DFT results

DFT (r2SCAN) predicts that Mg2SbS (R-3m) has an EFG Vzz (Mg) of -0.54 ×10²¹ V/m², an electric field gradient asymmetry η at the magnesium nucleus of 0.00, an abs(CQ) for Mg of 2.61 MHz, a max. NQR freq. (Mg) of 0.782 MHz, an EFG Vzz (Sb) of -22.3 ×10²¹ V/m² and an electric field gradient asymmetry η at the antimony nucleus of 0.00. r2SCAN+U+rVV10 predicts that Cr2CaF12 (P-1) has a total magnetic moment per atom of 0.13 Bohr magnetons per atom. r2SCAN shifted to the HSE06 gap gives PtNa3O4 (P2/c) a refractive index extrapolated to infinite wavelength of 2.61, an optical permittivity ε_opt of 6.81, a real refractive index (589 nm) of 1.67, an optical anisotropy Δn in the long-wavelength limit of 0.557, a birefringence at 589 nm of 1.669 and a direct absorption edge (α = 1 μm⁻¹) of 1.25 eV. DFT (r2SCAN) predicts that Al2GaAu8 (C2/m) has an absorption cross section per unit volume of a small sphere in water from 400 to 700 nm of 14 μm²/μm³ and an absorption cross section per unit volume of a small sphere in water from 700 to 1350 nm of 3.5 μm²/μm³. DFT (r2SCAN) gives ZrPt2Al4 (Pnma) an EFG Vzz (Zr) of 5.09 ×10²¹ V/m², an electric field gradient asymmetry η at the zirconium nucleus of 0.25, an abs(CQ) for Zr of 21.7 MHz and a max. NQR freq. (Zr) of 6.42 MHz. DFT (r2SCAN) gives YGa3 (R-3m) an Y-4d N(EF) per eV per Y atom of 0.40, a Ga-4s N(EF) per eV per Ga atom of 0.044 and a Ga-4p N(EF) per eV per Ga atom of 0.21. r2SCAN+rVV10 predicts that Pb2TlRbI6 (R3) has a Pb–I nearest-neighbor distance of 3.18 angstrom, a Tl–I nearest-neighbor distance of 3.52 angstrom and a Rb–I nearest-neighbor distance of 3.59 angstrom. DFT (r2SCAN) predicts that GaAu6Mg5 (Immm) has a mean Mg Bader volume of 5.7 Å^3, a mean Au Bader volume of 27.7 Å^3 and a mean Ga Bader volume of 13.7 Å^3. DFT (r2SCAN) gives Al4Pt3Y2Si (P-4m2) a resistivity × MFP, worst axis of 40.7 ×10⁻¹⁶ Ω m². DFT (r2SCAN) gives AuAgRhBa6 (P-31c) an occupation n_5d per Au atom of 9.8 and an occupied Au 5d band center relative to the Fermi level of -4.84 eV. DFT (r2SCAN) gives Ni8Te (I4/mmm) a shear modulus of elasticity of 77.2 GPa, a modulus of elasticity of 204 GPa, a Poisson's ratio of 0.32, a theoretical density of 9.58 g/cc, an incompressibility K of 188 GPa and a universal anisotropy factor AU of 0.53. DFT (r2SCAN) predicts that LaZrCu2 (P4/mmm) has a formation energy per atom of -0.09 eV/atom. r2SCAN+rVV10 predicts that CsSbP2S7 (C2) has a formation energy per atom of -0.56 eV/atom. DFT (r2SCAN) predicts that Y2PdSi3 (P6/mmm) has an average Bader charge of Y of 1.72 e, an average Bader charge of Pd of -1.47 e and an average Bader charge of Si of -0.66 e. DFT (r2SCAN) gives Ag2ZrSn (P4/mmm) a C11 of 144 GPa, a C12 of 117 GPa, a C13 of 72.4 GPa, a C33 of 122 GPa, a C44 of 43.2 GPa and a C66 of 88.7 GPa. DFT (r2SCAN) predicts that IrEuGe2 (Cmcm) has a log-log slope of magnetic moment versus volume of 0.05 and an incompressibility K of 97.7 GPa. DFT (r2SCAN) gives Ag3P2O8 (P1) a mean Ag Bader volume of 18.2 Å^3, a mean P Bader volume of 2.9 Å^3 and a mean O Bader volume of 15.5 Å^3. DFT (r2SCAN) predicts that Ca3Rb4F10 (I4/mmm) has a Ca–F nearest-neighbor distance of 2.22 angstrom and a Rb–F nearest-neighbor distance of 2.71 angstrom. r2SCAN+rVV10 predicts that Bi4Au2YLa (P4mm) has an Au–Bi nearest-neighbor distance of 2.94 angstrom, an Y–Au nearest-neighbor distance of 3.19 angstrom, a dNN(Bi–Bi) of 3.27 angstrom and a La–Bi nearest-neighbor distance of 3.33 angstrom. r2SCAN+rVV10 predicts that ZrCs2IBr5 (I4mm) has a valence-band hole effective mass within the ab plane of 1.7 m_0 and a mh* along c of 0.77 m_0. DFT (r2SCAN) gives Os3MnZr2 (R-3m) a Mn-projected spin moment magnitude from a calculation with spin-orbit coupling of 3.05 μB and a total spin magnetic moment with spin-orbit coupling of 2.47 μB per formula unit. DFT (r2SCAN) gives Tl2KRb3H6 (P-3m1) a computed VBM–CBM gap of 2.13 eV. DFT (r2SCAN) predicts that In5Ir2Hf4 (P2/m) has a volume of 20.9 Å^3/atom. DFT (r2SCAN) predicts that AuMg2Sr (Cmcm) has a free-carrier plasma energy without interband screening of 4.31 eV, a lowest principal unscreened plasma frequency of 3.70 eV, a lowest plasmon frequency of 8.71 eV, a negative of the ratio of the real to the imaginary part of the permittivity at 633 nm of 0.53, an opaque-surface solar absorptance α_sol of 32 % and a luminous transmittance T_lum for a 10 nm thin film of 32 %.